First-principles data

Calculations on φ-AgIn2 (I4/mcm) with r2SCAN+SOC yield a density of states N(E) averaged over approximately EF ± 0.4 eV of 0.379 states/eV per atom.
Calculations on an atomically thin sheet of HfZrTaS₆ with BEEF-vdW yield a density of states N(E) averaged over approximately EF ± 0.4 eV of 0.400 states/eV per atom.
With r²SCAN, we obtain for YScZnIn (P4₂/mmc, tetragonal) a density of states N(E) averaged over approximately EF ± 0.4 eV of 0.650 states/eV per atom, a GH of 36.14 GPa, a Young's modulus (Voigt–Reuss–Hill average) of 92.23 GPa, a C11 of 133.6 GPa, a C12 of 13.98 GPa and a C13 of 58.43 GPa.
With PBEsol, we obtain for USb (Fm-3m, cubic) a density of states N(E) averaged over approximately EF ± 0.4 eV of 3.348 states/eV per atom, a spin polarisation of the electronic states near the Fermi level of 82.62 % and a largest on-site spin moment of 2.232 μ_B. As measured, it has an ordered moment of 2.82 μB (for U, antiferromagnetic).
Calculations on Hf₂CrIr (P4/mmm, tetragonal) with WC yield a density of states N(E) averaged over approximately EF ± 0.4 eV of 0.793 states/eV per atom, a spin polarisation of the electronic states near the Fermi level of -38.35 % and a largest on-site spin moment of 1.135 μ_B.
With PBEsol, we obtain for a Na dopant on a Sr site in SrFeB (P4/nmm, tetragonal) (on 1 of 8 sublattice sites) a density of states N(E) averaged over approximately EF ± 0.4 eV of 0.767 states/eV per atom, a spin polarisation of the electronic states near the Fermi level of -27.36 %, a M_tot per cell of 6.113 μ_B and a largest on-site spin moment of 0.742 μ_B.
Calculations on an Ag dopant on a Ru site in rutile RuO₂ (on 1 of 8 sublattice sites) with r2SCAN+rVV10 yield a density of states N(E) averaged over approximately EF ± 0.4 eV of 0.512 states/eV per atom.
With HSE06, we obtain for neutral antisite Ge on the Sn sublattice (site 1 of 2) in Sn₂Si₆C₇Ge (Cm, monoclinic) (32-site supercell) a density of states N(E) averaged over approximately EF ± 0.4 eV of 0.042 states/eV per atom.
With r²SCAN, we obtain for HfRu₂FeC (P4/mmm, tetragonal) (remark: doubtful: a missing or small moment may come from starting with too little spin, or none) a density of states N(E) averaged over approximately EF ± 0.4 eV of 0.427 states/eV per atom.
Calculations on a neutral Ru-site vacancy in a sheet of RuTlOCl₄ (28-site supercell) with r2SCAN+SOC yield a density of states N(E) averaged over approximately EF ± 0.4 eV of 0.460 states/eV per atom.
With r2SCAN+SOC, we obtain for a neutral Au-site vacancy in CaLaAuCu (F-43m, cubic) (32-site supercell) a density of states N(E) averaged over approximately EF ± 0.4 eV of 0.663 states/eV per atom.
With optB86b-vdW, we obtain for Se substituting for N (site 1 of 2) in Al5N4As (Cm) (1 in 12) a density of states N(E) averaged over approximately EF ± 0.4 eV of 0.098 states/eV per atom.